With DFT-HSE06, we obtain for Tl3WO3F3 (R3) a ΔE_f of -1.94 eV atom⁻¹.
With PBEsol+DMFT, we obtain for CaCr2In4 (I4/mmm) (remark: not the ground state) a max. long-lived d moment (PM state) of 4.242 μB and a max. instantaneous d moment of 4.343 μB.
With PET-OMat-S (machine-learned potential), we obtain for ScTiPt (P-62m) a volume of 18.8 Å³ per atom.
With DFT-HSE06, we obtain for AgInSeTe (R3m) (+2.4% (0001) biaxial strain) a calculated energy band gap of 0.00 eV.
With SOGGA11, we obtain for TiNbMoCo (Imm2) a density of states within about 0.2 eV of the Fermi energy of 1.171 states/eV per atom and a Fermi-surface average of v_F of 2.757 10⁵ m/s.
With DFT-HSE06, we obtain for CrRh (Pmma) a density of states within about 0.2 eV of the Fermi energy of 0.695 states/eV per atom.
With OFR2, we obtain for RuPdNi2B2 (Fmm2) (-1.6% (010) biaxial strain) (remark: doubtful: the average over energy may be far from the value at the Fermi level itself, and can even change the other way) a density of states within about 0.2 eV of the Fermi energy of 0.460 states/eV per atom.
With DFT-HSE06, we obtain for La2Y3LuO9 (P3m1) (+0.8% biaxial strain in the (10-10) plane) a calculated energy band gap of 5.57 eV.
With WC, we obtain for CuAu-ordered CuInS2 (P-4m2) a reflectivity at 589 nm of 25.80 %, an index of refraction n for 589 nm light of 2.811, an extinction coefficient k at 589 nm of 0.793, an index of refraction n for 193 nm light of 1.905 and an extinction coefficient k at 193 nm of 1.749. Experimentally, CuInS2 (chalcopyrite, I-42d) has a refractive index of 2.6.
With PET-OMAD-S (machine-learned potential), we obtain for ordered Cd0.2Hg0.8S0.4Se0.6 (Imm2) a lowest q = 0 optical phonon frequency ν_opt (minus sign if imaginary) of 16.04 cm^-1.
With DFT-HSE06, we obtain for LaAsO4 (I4_1/amd) (-2% (001) biaxial strain) a volume of 14.6 Å³ per atom.
With DFT-HSE06, we obtain for CdZn2SeTe2 (P3m1) (under uniaxial strain of +0.75% in the [11-20] direction) an average lateral strain of -0.202 %.
With MACE-MPA-0 (machine-learned potential), we obtain for Tl2Te (P-3m1) (+4.5% (0001) biaxial strain, out-of-plane dimension fixed) an elastic strain energy of 15.03 meV atom⁻¹ and a mean in-plane stress σ_∥ (positive = tensile) of 1.320 GPa.
With DFT-r2SCAN, we obtain for orthorhombic perovskite SrZrO3 (Pnma) (+3% (100) biaxial strain) an effective mass of electrons of 0.64 m_0.
With PET-OMat-S (machine-learned potential), we obtain for Ni5Ge (C2/m) (+1% (100) biaxial strain) a volume of 11.3 Å³ per atom.
Calculations on RhNi3Cu4 (I4/mmm) (under 20 GPa) with DFT-r2SCAN yield a density of states within about 0.2 eV of the Fermi energy of 1.103 states/eV per atom, a spin polarisation near the Fermi level of -65.82 % and a largest atomic spin magnetic moment of 0.593 μB.
Calculations on RuPd3Ge2Si2 (P4mm) (+1.5% (001) biaxial strain) with r²SCAN+SOC yield a density of states within about 0.2 eV of the Fermi energy of 0.189 states/eV per atom, a largest atomic spin magnetic moment of 0.599 μB and a largest orbital moment magnitude on any atom of 0.021 μB.
With HSE06+BSE, we obtain for KMgBiBr6 (P312) (at 3 GPa) an exciton binding energy (lowest direct state) of 0.582 eV, a lowest dipole-allowed exciton energy of 3.686 eV and a n_BSE(589 nm) of 2.252.
Calculations on KrF3 (P2_1/c) with rVV10 yield a lowest q = 0 optical phonon frequency ν_opt (minus sign if imaginary) of 32.63 cm^-1.
Calculations on K2AgAuS2 (C2/m) with DFT (LDA) yield a K_0 of 27 GPa.
With HISS, we obtain for YMnFeGe2 (I-4m2) (+1.5% (001) biaxial strain) a magnetization M of 1.22 μB/atom.
Calculations on MgCd2Te3 (Cc) (under uniaxial strain of +0.5% in the [010] direction) with DFT-HSE06 yield a largest Cd–ligand distance in the first coordination shell of 2.847 angstrom and an average lateral strain of -0.169 %.
With DFT-PBEsol, we obtain for Y2Co6Al3B (P-6m2) (-3% [0001] uniaxial strain, lateral dimensions fixed) an average nearest-neighbor distance of 2.289 angstrom, a shortest B–neighbor distance in the first coordination shell of 2.081 angstrom and a largest B–ligand distance in the first coordination shell of 2.081 angstrom.
With HSE06+D3(BJ), we obtain for PdNb2Se6 (C2/m) (-0.5% biaxial strain in the (100) plane) a density of states within about 0.2 eV of the Fermi energy of 0.122 states/eV per atom.
Calculations on VMoNi8 (P4/m) with DFT-r2SCAN yield a volume of 11.1 Å³ per atom.
Calculations on Ba2SrPbTe4 (P2/m) with DFT (LDA) yield a ΔE_f of -1.51 eV atom⁻¹.
Calculations on C4Cl3CoO4Pb (R3) with rVV10 yield an elastic constant C33 of 25.81 GPa, an elastic constant C44 of 4.40 GPa and a VRH Poisson's ratio of 0.313.
With DFT (LDA), we obtain for URhIn (P-62m) a magnetization M of 0.53 μB/atom.
Calculations on SrLaVO4 (Cmmm) with DFT-r2SCAN yield a crystal density of 5.994 g/cc, an average nearest-neighbor distance of 2.114 angstrom, an a-axis lattice constant of 5.463 angstrom, a cell length b of 12.57 angstrom and a lattice parameter c of 5.511 angstrom.
With DFT-PBEsol, we obtain for TiFeGa (I4mm) (remark: without LO-TO splitting) a maximum zone-center phonon frequency (no LO-TO splitting) of 316 cm^-1.
Calculations on WCoNi6 (Fmmm) with DFT-r2SCAN (remark: doubtful) yield a volume of 11.1 Å³ per atom.
With PET-OMat-S+D3(BJ) (machine-learned potential), we obtain for La2SnBr2 (R-3m) (-2% (0001) biaxial strain) a volume of 34.2 Å³ per atom.